Computed values

Within DFT (r2SCAN), Ba6Ag5 (Immm) is found to have an elastic constant (C44) of 7.5 GPa, an elastic constant (C55) of 12.9 GPa and an elastic constant (C66) of 8.5 GPa.